DFT results

pre-reactive complex for the protonolysis reaction In(CH3)F2 + HF → InF3 + CH4 in the gas phase, spin-zero state
functional: ωB97X-D3(BJ)
scissile In–C bond distance: 2.10 Å
Mayer bond index of the In-C bond that the reaction cleaves: 1.12
scissile H–F bond distance: 1.00 Å
Mayer bond index of the H-F bond that the reaction cleaves: 0.74
r_In–F (bond formed during the reaction): 2.34 Å
MBO of the In–F bond that forms in the reaction: 0.27

the reactant complex of the gas-phase protolysis In(CH3)2F + HF → In(CH3)F2 + CH4, singlet
functional: ωB97X-D3(BJ)
scissile In–C bond distance: 2.11 Å
Mayer bond index of the In-C bond that the reaction cleaves: 1.08
scissile H–F bond distance: 1.04 Å
Mayer bond index of the H-F bond that the reaction cleaves: 0.68
r_In–F (bond formed during the reaction): 2.36 Å
MBO of the In–F bond that forms in the reaction: 0.27